Within RPBE on rescaled r²SCAN geometries, the Cl interstitial (Cl_i) in metallic silver (space group Fm-3m) (under 1 bar each of HCl and H2, if no compound forms) (remark: not checked against measurements) is found to have a common logarithm of the equilibrium Cl-to-host atom ratio in solid solution at 100 °C of -46.0, a common logarithm of the equilibrium Cl-to-host atom ratio in solid solution at 400 °C of -27.6 and a common logarithm of the equilibrium Cl-to-host atom ratio in solid solution at 800 °C of -19.1.
The Cl–vacancy complex in wolfram (space group Pm-3n) (the lowest of the inequivalent W sites, vacancies in equilibrium, under 1 bar of Cl2, if no compound forms) was studied in r2SCAN meta-GGA (remark: not checked against measurements), where its common logarithm of the equilibrium Cl-to-host atom ratio in solid solution at 100 °C equals -65.9, its common logarithm of the equilibrium Cl-to-host atom ratio in solid solution at 400 °C equals -38.3 and its common logarithm of the equilibrium Cl-to-host atom ratio in solid solution at 800 °C equals -25.5.
The Cl interstitial (Cl_i) in Ti2CN (space group I4_1/amd) (Cl takes a site of C and pushes that atom out, under 1 bar of Cl2, if no compound forms) was studied in r²SCAN+rVV10 on rescaled r²SCAN geometries (remark: not checked against measurements; the lowest interstitial has a host atom off its site, which may take a high barrier to reach; in the undisturbed crystal it would dissolve less, bind to vacancies much more strongly and perhaps move faster; the small cell strains the interstitial, raising its energy), where its common logarithm of the equilibrium Cl-to-host atom ratio in solid solution at 100 °C equals -93.4, its common logarithm of the equilibrium Cl-to-host atom ratio in solid solution at 400 °C equals -53.8 and its common logarithm of the equilibrium Cl-to-host atom ratio in solid solution at 800 °C equals -35.3.
Within r²SCAN+rVV10 on rescaled r²SCAN geometries, the Cl–vacancy complex in vanadium metal (space group Im-3m) (vacancies in equilibrium, under 1 bar each of HCl and H2, if no compound forms) (remark: not checked against measurements; run without spin, though r2SCAN would give the crystal moments) is found to have a common logarithm of the equilibrium Cl-to-host atom ratio in solid solution at 100 °C of -27.4, a common logarithm of the equilibrium Cl-to-host atom ratio in solid solution at 400 °C of -16.8 and a common logarithm of the equilibrium Cl-to-host atom ratio in solid solution at 800 °C of -11.8.